Task: estimate the DFT-PBEsol result for Cs2Li4Br5Cl [I-42m] (+3.6% [100]/[001] shear strain).
Answer: strain energy per atom 1.392 meV per atom and shear component of the stress tensor 0.441 GPa

Q: What does r2SCAN+rVV10 give for Pb2SBr2 [R-3m]?
A: The effective mass of electrons is 0.31 m0.

Task: estimate the PET-OMat-S (machine-learned potential) result for LaYHgZn [F-43m] (remark: without LO-TO splitting).
Answer: highest optical phonon frequency at Γ 115 cm-1

Q: What does DFT (LDA) give for C3BrN [P2_1/m] (remark: doubtful: it relaxed to a cell whose proportions differ from the given one's by over 8%; without LO-TO splitting)?
A: The highest optical phonon frequency at Γ is 2295 cm-1.

Task: estimate the DFT-HSE06 result for Cd3Mg2S4Te [R3m].
Answer: effective mass of electrons 0.20 m0

Q: What does AM05 give for Be8SeO7 [P3m1]?
A: The effective mass of electrons is 0.58 m0.

Task: estimate the DFT-HSE06 result for K2PbHfTe4 [P2/m] (at 1 GPa).
Answer: computed energy gap 0.83 eV

Q: What does PET-OMat-S (machine-learned potential) give for Sc2Se2Te [Immm]?
A: The heat of formation is -1.52 eV atom⁻¹.

Q: What does vdW-DF3-opt1 give for CdLaZnIn2 [I4mm]?
A: The electronic DOS in a window of about ±0.2 eV centered on the Fermi energy is 0.271 states/eV per atom.

Task: estimate the PBEsol+DMFT result for AgCuO2 [C2/m].
Answer: maximum dynamically screened moment of a d shell in the paramagnetic state 0.211 Bohr magnetons, instantaneous d-shell moment (maximum over sites) 0.796 Bohr magnetons and quasiparticle mass enhancement 1.371

Q: What does GW (G₀W₀@r2SCAN) give for ZrSe2I2 [C2/m] (biaxial ε_∥ = -1%, (001) plane)?
A: The computed energy gap is 2.29 eV.

Q: What does AM05 give for NiZrF6 [Fm-3m] (+1.5% (001) biaxial strain, out-of-plane dimension fixed)?
A: The net magnetization is 0.25 μB per atom.